| compound | symmetry | case | method | remark | result | measured |
|---|---|---|---|---|---|---|
| B1-MoN | - | - | revTPSS | - | mean density of states in a window of roughly ±0.2 eV centred on E_F 0.842 states/eV per atom; Fermi-surface average of v_F 5.964 10⁵ m/s | - |
| GaBNSb | Pmm2 | on the lattice of AlBNSb | vdW-DF-C09 | - | mean density of states in a window of roughly ±0.2 eV centred on E_F 0.266 states/eV per atom | - |
| LiInO | P4/mmm | - | r²SCAN+D3(BJ) | - | mean density of states in a window of roughly ±0.2 eV centred on E_F 0.129 states/eV per atom | - |
| ZnAg | R-3m | - | PBE+D3(BJ) | - | mean density of states in a window of roughly ±0.2 eV centred on E_F 0.286 states/eV per atom; total energy with respect to the CsCl structure type 23.66 meV per atom | - |
| InLiCs2I6 | P4/mmm | 1 GPa | GGA-PBE | - | mean density of states in a window of roughly ±0.2 eV centred on E_F 0.236 states/eV per atom | - |
| MgCu3PdV3 | P4mm | +2.4% biaxial strain parallel to (001) | GGA-PBEsol | doubtful: the average over energy may be far from the value at the Fermi level itself, and can even change the other way | mean density of states in a window of roughly ±0.2 eV centred on E_F 0.619 states/eV per atom | - |
| PtTiSe4 | P-3m1 | +2% biaxial strain parallel to (0001) | MS2 | - | mean density of states in a window of roughly ±0.2 eV centred on E_F 0.250 states/eV per atom | - |
| ordered Hf0.5Ti0.5C | P4/mmm | - | r²SCAN | - | mean density of states in a window of roughly ±0.2 eV centred on E_F 0.123 states/eV per atom; G_VRH 190.8 GPa; VRH Young's modulus 457.1 GPa; stiffness matrix element C11 502.1 GPa; stiffness matrix element C12 137.8 GPa; stiffness matrix element C13 115.0 GPa | - |
| GaLi4Ni5 | P4/m | - | GGA-PBE | doubtful | mean density of states in a window of roughly ±0.2 eV centred on E_F 0.503 states/eV per atom | - |
| ordered Hf0.5Zr0.5N | P-6m2 | +1% axial strain along [1-100] at fixed cross-section | optB86b-vdW | - | mean density of states in a window of roughly ±0.2 eV centred on E_F 0.266 states/eV per atom; E_strain 1.729 meV per atom; uniaxial tensile stress (negative in compression) 4.956 GPa | - |
| WSbI | P-6m2 | - | GGA-PBE | - | mean density of states in a window of roughly ±0.2 eV centred on E_F 0.924 states/eV per atom | - |
| bcc Ag | - | - | LDA | - | mean density of states in a window of roughly ±0.2 eV centred on E_F 0.268 states/eV per atom; Fermi-surface average of v_F 14.14 10⁵ m/s; stiffness matrix element C11 130.2 GPa; stiffness matrix element C12 137.9 GPa; stiffness matrix element C44 82.67 GPa | - |
| PbBaH6 | R-3m | 4 GPa | GGA-PBEsol | doubtful | mean density of states in a window of roughly ±0.2 eV centred on E_F 0.024 states/eV per atom | - |
| RuHfSr2O6 | C2/m | - | GGA-PBEsol | - | mean density of states in a window of roughly ±0.2 eV centred on E_F 0.275 states/eV per atom; electron spin polarization in an energy window around E_F -96.75 %; largest local spin magnetic moment μ_spin 1.059 Bohr magnetons | - |
| Sn4CuAu3 | P2/m | -1.6% biaxial strain parallel to (010) | LAK | - | mean density of states in a window of roughly ±0.2 eV centred on E_F 0.305 states/eV per atom | - |
| delafossite CoPtO2 | - | - | GGA-PBE | - | mean density of states in a window of roughly ±0.2 eV centred on E_F 0.205 states/eV per atom | - |
| PtNiGa2 | P4/mmm | - | GGA-PBEsol | - | mean density of states in a window of roughly ±0.2 eV centred on E_F 0.456 states/eV per atom; Fermi-surface average of v_F 6.430 10⁵ m/s; stiffness matrix element C11 178.0 GPa; stiffness matrix element C12 183.1 GPa; stiffness matrix element C13 181.1 GPa; stiffness matrix element C33 203.7 GPa | - |
| Al3CuCo2Ru2 | P2/m | - | WC | - | mean density of states in a window of roughly ±0.2 eV centred on E_F 0.950 states/eV per atom | - |
| Hf2MgCaP4 | P4/mmm | - | GGA-PBE | doubtful | mean density of states in a window of roughly ±0.2 eV centred on E_F 0.237 states/eV per atom | - |
| WNbCN | P3m1 | - | r²SCAN | - | mean density of states in a window of roughly ±0.2 eV centred on E_F 0.104 states/eV per atom | - |
| W | Im-3m | - | GGA-PBEsol | - | mean density of states in a window of roughly ±0.2 eV centred on E_F 0.452 states/eV per atom; Fermi-surface average of v_F 8.079 10⁵ m/s; G_VRH 158.3 GPa; VRH Young's modulus 408.3 GPa; stiffness matrix element C11 547.5 GPa; stiffness matrix element C12 211.3 GPa | shear modulus 151.4 GPa (single crystal, 298 K, same in all directions), Young's modulus 407 GPa (bcc, 298 K), C11 501 GPa (bcc, single crystal, 298 K), C12 198 GPa (cubic, single crystal, 293 K) |
| ZrSSe | P63mc | - | PBE+D3(BJ) | doubtful | mean density of states in a window of roughly ±0.2 eV centred on E_F 0.166 states/eV per atom | - |
| SnCuIn2 | C2/m | - | r²SCAN+D3(BJ) | - | mean density of states in a window of roughly ±0.2 eV centred on E_F 0.367 states/eV per atom; Fermi-surface average of v_F 11.71 10⁵ m/s | - |
| RuCaBaO4 | I4mm | -2% biaxial strain parallel to (001) | AM05 | - | mean density of states in a window of roughly ±0.2 eV centred on E_F 0.445 states/eV per atom | - |